DFT results

With RPBE on r²SCAN geometries, we obtain for zinc diffusion by exchange with a vacancy in Al3Sc (Pm-3m) (on Al's site, paired with a vacancy of Al, rich limits set by the pure elements or spontaneous vacancies, ignoring other compounds) (remark: the same calculation in r2SCAN missed its lab check; diffusion in real samples may be far faster) an activation energy of diffusion with equilibrium vacancies (Al-rich) of 2.31 eV and an activation energy of diffusion with equilibrium vacancies (Sc-rich) of 1.73 eV.
Calculations on silver diffusion by exchange with a vacancy in Ta (Im-3m) (on Ta's site, paired with a vacancy of Ta) with RPBE on r²SCAN geometries (remark: the same calculation in r2SCAN missed its lab check on differences between solutes) yield an activation energy of diffusion with equilibrium vacancies of 3.64 eV and an activation energy of diffusion at a fixed vacancy concentration of 0.69 eV.
Calculations on Ge migration by the vacancy mechanism in MoSi2 (I4/mmm) (on Si's site, paired with a vacancy of Si, rich limits set by the pure elements or spontaneous vacancies, ignoring other compounds) with DFT-r2SCAN (remark: this method missed its lab check; may not be converged with the cell's size; diffusion in real samples may be far faster) yield an activation energy of diffusion with equilibrium vacancies (Mo-rich) of 2.20 eV and an activation energy of diffusion with equilibrium vacancies (Si-rich) of 2.91 eV.
Calculations on silicon diffusion by exchange with a vacancy in TaC (Fm-3m) (on C's site, paired with a vacancy of C, rich limits set by the pure elements or spontaneous vacancies, ignoring other compounds) with DFT-r2SCAN (remark: this method missed its lab check; diffusion in real samples may be far faster) yield an activation energy of diffusion with equilibrium vacancies (Ta-rich) of 3.16 eV and an activation energy of diffusion with equilibrium vacancies (C-rich) of 3.79 eV.
With optB86b-vdW on r²SCAN geometries, we obtain for Ru migration by the vacancy mechanism in Ru (P63/mmc) (self-diffusion) an activation energy of diffusion with equilibrium vacancies of 5.23 eV.
With DFT-r2SCAN, we obtain for Pt migration by the vacancy mechanism in NiAl (Pm-3m) (on Al's site, paired with a vacancy of Al, rich limits set by the pure elements or spontaneous vacancies, ignoring other compounds) (remark: this method missed its lab check; an upper bound; diffusion in real samples may be far faster) an activation energy of diffusion with equilibrium vacancies (Ni-rich) of 2.98 eV and an activation energy of diffusion with equilibrium vacancies (Al-rich) of 4.04 eV.
With optB86b-vdW on r²SCAN geometries, we obtain for vacancy-assisted diffusion of substitutional copper on tantalum sites in Ta4N3 (I4/mmm) (an ordered alloy, rich limits set by the pure elements or spontaneous vacancies, ignoring other compounds) (remark: the same calculation in r2SCAN missed its lab check; diffusion in real samples may be far faster) an activation energy of diffusion with equilibrium vacancies (Ta-rich) of 4.59 eV and an activation energy of diffusion with equilibrium vacancies (N-rich) of 3.80 eV.
Calculations on gold diffusion by exchange with a vacancy in WSi2 (I4/mmm) (on Si's site, paired with a vacancy of Si, rich limits set by the pure elements or spontaneous vacancies, ignoring other compounds) with DFT-r2SCAN (remark: this method missed its lab check; may not be converged with the cell's size; diffusion in real samples may be far faster) yield an activation energy of diffusion with equilibrium vacancies (W-rich) of 2.52 eV and an activation energy of diffusion with equilibrium vacancies (Si-rich) of 2.99 eV.
Calculations on cobalt diffusion by exchange with a vacancy in RuAl (Pm-3m) (on Al's site, paired with a vacancy of Al, rich limits set by the pure elements or spontaneous vacancies, ignoring other compounds) with optB86b-vdW on r²SCAN geometries (remark: the same calculation in r2SCAN missed its lab check; an upper bound; the vacancy wasn't relaxed in its final electronic state; diffusion in real samples may be far faster) yield an activation energy of diffusion with equilibrium vacancies (Ru-rich) of 5.39 eV and an activation energy of diffusion with equilibrium vacancies (Al-rich) of 6.65 eV.
Calculations on Ag migration by the vacancy mechanism in Ti2CN (I41/amd) (an ordered alloy, on Ti's site, paired with a vacancy of Ti) with DFT-r2SCAN (remark: this method missed its lab check; diffusion in real samples may be far faster) yield an activation energy of diffusion with equilibrium vacancies (against bulk Ti) of 9.37 eV.
With DFT-r2SCAN, we obtain for molybdenum diffusion by exchange with a vacancy in HfN (Fm-3m) (on Hf's site, paired with a vacancy of Hf, rich limits set by the pure elements or spontaneous vacancies, ignoring other compounds) (remark: this method missed its lab check; diffusion in real samples may be far faster) an activation energy of diffusion with equilibrium vacancies (Hf-rich) of 4.85 eV and an activation energy of diffusion with equilibrium vacancies (N-rich) of 3.97 eV.
Calculations on cobalt diffusion by exchange with a vacancy in ZrN (Fm-3m) (on Zr's site, paired with a vacancy of Zr, rich limits set by the pure elements or spontaneous vacancies, ignoring other compounds) with PBEsol on r²SCAN geometries (remark: the same calculation in r2SCAN missed its lab check; diffusion in real samples may be far faster) yield an activation energy of diffusion with equilibrium vacancies (Zr-rich) of 5.50 eV and an activation energy of diffusion with equilibrium vacancies (N-rich) of 2.53 eV.